Calculated properties

KHCl₂ (R-3m, #166)
functional: r²SCAN+rVV10
total energy with respect to the P21/m structure: 14.23 meV/atom

AlSBr (R3m, #160)
functional: rSCAN
remark: doubtful: it includes the strain energy of another functional's geometry
total energy with respect to the P21/m structure: 16.98 meV/atom